Calculated properties

formula, system, functional, remark, result
the reaction H2* → 2 H* on Si-terminated hexagonal MoSi2(10-11), -, RPBE//rev-vdW-DF2, not checked against measurements, reaction energy (each species adsorbed separately) -0.64 eV
the reaction Ru(CO)* → Ru* + CO* on Ru/Si-terminated CsCl-type RuSi(110), -, optB88-vdW//rev-vdW-DF2, this method puts whole depositions too far uphill, reaction energy (each species adsorbed separately) 0.26 eV
clean W(110), "reaction HfCl4 → HfCl3* + Cl* at a full inhibitor layer of dichlorodimethylsilane (bound by SiMe2Cl2 → SiC2H6* + 2 Cl*; 2.0 per nm²), less one molecule per cell,, slab cell with a surface area of 1.48 nm²", r2SCAN+rVV10, "not checked against measurements; the inhibitors move aside, over an unknown barrier", reaction energy (from the separated reactants to the adsorbed products) -2.76 eV
amorphous SiO2 with 4.1 OH per nm², "reaction [C2H3O2]* + Hf(NEtMe)4 → NEtMe* + [C2H3O2]Hf(NEtMe)3 (Hf(NEtMe)4 = tetrakis(ethylmethylamido)hafnium) at a full inhibitor layer of acetic acid (bound by AcOH + OH* → C2H3O2* + H2O; 3.4 per nm²), 1.45 nm² cell", ωB97M-V//r2SCAN+rVV10, not checked against measurements; one patch of a glass that a learned potential made; the slab has a lower form, reaction energy (from the separated reactants to the adsorbed products) -1.79 eV; reaction energy (from the separated reactants to the separated products) -0.69 eV